DFT results

Formula; Symmetry; Theory; Result
CdCl₉Cs₃Mg₂; No. 164; r2SCAN+rVV10; average electron effective mass 0.40 m_0
C₆H₆ClN; No. 14; r2SCAN+rVV10; "hull distance 283 meV atom⁻¹; crystal binding energy relative to isolated atoms 4.81 eV/atom; calculated density 1.49 g/cm3"